DFT results

With HSE, we obtain for Zn2PtO4 in Cm a computed energy band gap of 3.02 eV.
With r²SCAN, we obtain for CuZr2N3 in R-3m an elastic shear modulus of 57 GPa and a Young's modulus of elasticity of 155 GPa.